DFT results

[DD-r²SCAN] m-zirconium oxide, Ag_{Zr}, total magnetic moment 0 μB for q = -1 and 1 μB for q = -2 (remark: the host also self-traps holes; such values missed their lab check): vertical emission energy if radiative (hole capture at charge -2) = 1.14 eV, vertical photoionization energy (hole release from charge -1) = 3.57 eV